## rhombohedral Ge9Si (R3m, No. 160)
Tersoff (force field) results
elastic constant C44: 53.12 GPa
Poisson's ratio (Hill average): 0.202
Vickers hardness (empirical estimate): 8.729 GPa
longitudinal speed of sound in a polycrystal: 5.529 km/s
transverse speed of sound in a polycrystal: 3.378 km/s
elastic Debye temperature: 394.3 K

## Y3Sc2N5 (R-3m)
PBEsol results
elastic constant C44: 136.9 GPa

## hexagonal Fe3LaSi2 (P6/mmm, No. 191)
SevenNet-l3i5 (machine-learned potential) results
elastic constant C44: 60.21 GPa
Poisson's ratio (Hill average): 0.351
longitudinal speed of sound in a polycrystal: 5.362 km/s
transverse speed of sound in a polycrystal: 2.569 km/s
elastic Debye temperature: 351.1 K

## cubic NbC
PBE results
elastic constant C44: 176.7 GPa
Poisson's ratio (Hill average): 0.217
longitudinal speed of sound in a polycrystal: 8.690 km/s
transverse speed of sound in a polycrystal: 5.227 km/s
elastic Debye temperature: 768.7 K
experiment: C44 150 GPa (rock salt, single crystal), Poisson's ratio 0.21 (fcc), Debye temperature 761 K (calorimetric, per gram-atom basis, average or preferred value, low-temperature heat capacity)